Computed values

CaYS2 (space group C2/m) / r2SCAN meta-GGA / mean atomic volume: 21.9 A^3/atom
monoclinic Pd8Cu3 (space group C2/m) / PET-OMat-S (machine-learned potential) / mean atomic volume: 14.4 A^3/atom